Simulation summary

1. gallium zinc oxide (amorphous, 2 Ga per 1 Zn), O atom (bonded to 2 Ga and 1 Zn; 3.88 Å from the defect) at interstitial H (charge -1; as a hydroxyl; nearest metals Ga at 2.3 Å, Zn at 2.4 Å, Ga at 2.5 Å, Ga at 2.5 Å and Zn at 2.7 Å): r²SCAN (remark: such values missed their lab check; a learned potential made the glass; metals trap two of the electrons; includes a lasting rearrangement of the glass) quadrupole coupling C_Q of ¹⁷O -5.26 MHz, field-gradient asymmetry η 0.85
2. amorphous In-Ga-Zn oxide (In:Ga:Zn = 3:2:1), O atom (bonded to 2 In and 1 Ga; 3.35 Å from the defect) at an O vacancy (charge +2; the missing O was bonded to 2 In and 1 Ga; nearest metals Ga at 2.3 Å, In at 2.5 Å, In at 2.6 Å, Zn at 2.9 Å and In at 3.1 Å): HSE06 on r2SCAN geometries (remark: such values missed their lab check; a learned potential made the glass) quadrupole coupling C_Q of ¹⁷O 5.98 MHz
3. amorphous In-Ga-Zn oxide (In:Ga:Zn = 2:3:1), O atom (bonded to 1 In, 2 Ga and 1 Zn at 1.85 to 2.33 Å), defect-free, quenched sample 4: r2SCAN with semicore states (remark: such values missed their lab check; a learned potential made the glass) quadrupole coupling C_Q of ¹⁷O 2.60 MHz
4. indium gallium oxide (amorphous, 1 In per 2 Ga), O atom (bonded to 1 In and 3 Ga at 1.92 to 2.23 Å), no defects, quench #8: r2SCAN with semicore states (remark: such values missed their lab check; a learned potential made the glass) quadrupole coupling C_Q of ¹⁷O -2.06 MHz